DFT results

hexagonal lead telluride (P6_3/mmc) by TASK => absorption edge at α = 10 μm⁻¹ 2.313 eV, spectral reflectance at 589 nm 42.57 %, n at 589 nm 4.753, optical extinction coefficient at a wavelength of 589 nm 0.096, n at 193 nm 0.694, optical extinction coefficient at a wavelength of 193 nm 2.182; vs expt.: PbTe (Fm-3m): refractive index 5.66 (at 10000 nm, 300 K)
tetragonal Zr2CoNiSb2 (P-4m2), on the lattice of Zr2CoNiBi2 by MACE-MPA-0 (machine-learned potential) => second-order elastic constant C44 68.40 GPa, VRH Poisson's ratio 0.214, longitudinal sound speed in the polycrystalline material 5.101 km/s, speed of sound (shear waves, polycrystal) 3.076 km/s, Debye temperature derived from elastic moduli 371.5 K
monoclinic ZnN6 (C2), +1.6% biaxial strain in the (010) plane by GGA-PBEsol => average volume per atom 14 Å³ per atom
trigonal Sc3As2Se (P-3m1) by GGA-PBEsol => mean density of states in a window of roughly ±0.2 eV centred on E_F 0.284 states/eV per atom
Sb6TeO12 (R-3) by GGA-PBEsol => static dielectric constant ε_0 15
CoNiC2 (Pm) by r²SCAN => average volume per atom 8 Å³ per atom
tetragonal TiPt5P (P4/mmm), +2% biaxial strain in the (001) plane by PET-OMat-S (machine-learned potential) => average volume per atom 16 Å³ per atom
hexagonal Ag2PbSiO4 (P-6m2) by r²SCAN => average volume per atom 15 Å³ per atom
rhombohedral V3Mo3Si2 (R32) by GGA-PBEsol => mean density of states in a window of roughly ±0.2 eV centred on E_F 0.411 states/eV per atom
rhombohedral SnSb2Te4 (R-3m), -0.75% uniaxial strain along [1-100] by evGW0@r2SCAN => calculated E_g^dir 0.414 eV
InGa5Te3Se3 (Cm), +0.5% biaxial strain in the (001) plane by vdW-DF-cx => average electron effective mass 0.26 m_e
trigonal GaB2NSb2 (P3m1) by HSE => second-order elastic constant C33 271.7 GPa, second-order elastic constant C44 64.64 GPa, VRH Poisson's ratio 0.212, longitudinal sound speed in the polycrystalline material 5.990 km/s, speed of sound (shear waves, polycrystal) 3.620 km/s, Debye temperature derived from elastic moduli 472.5 K